First-principles data

Compound & Symmetry & Case & Method & Remark & Result \\
\hline
Ag$_3$NO$_3$Se & R3c & bromine atom occupying a selenium lattice site (Br$_\text{Se}$), 1 of 4 replaced & WC & doubtful: it includes the strain energy of another functional's geometry & substitution energy 2.19 eV \\
ZrPt$_4$Pd intermetallic & Cmcm & (010) surface plane, 5.9 Å slab & GGA-PBEsol & - & calculated band gap 0.00 eV \\